DFT results

Al2AgLiSe4 (I-42m) / WC / computed Eg 1.44 eV